formula & symmetry & case & method & remark & result \\
\hline
ZrPtSi$_{2}$ & Pmn2$_{1}$ & (100) surface plane, d$_{slab}$ = 8.1 Å & LDA & - & D(E) averaged from about 0.2 eV below to about 0.2 eV above E$_{F}$ 0.387 states/eV per atom \\
NbWMo$_{2}$S$_{8}$ & Pmm2 & arsenic on the sulfur site (next to 1 Mo and 2 Nb), 1 of 16 replaced & vdW-DF-C09 & doubtful: it includes the strain energy of another functional's geometry & substitution energy 2.54 eV \\